Calculated properties

We ran DD-RSH-CAM on Pt substituting for Al (Pt$_{Al}$) in alpha-AlF$_{3}$ (remark: this charge state isn't settled) and found that its distance between Pt and its nearest neighbor F in the 0 charge state is 1.93 Å, its off-centre displacement of the Pt atom at charge 0 is 0.00 Å, its distance between Pt and its nearest neighbor F in the -1 charge state is 2.11 Å, its off-centre displacement of the Pt atom at charge -1 is 0.00 Å, its distance between Pt and its nearest neighbor F in the -3 charge state is 1.95 Å and its off-centre displacement of the Pt atom at charge -3 is 1.33 Å.